First-principles data

PET-OMat-S (machine-learned potential) gives Hg₆SSe₂Te₃ in P3m1, #156 a formation energy from the elements of -0.14 eV per atom.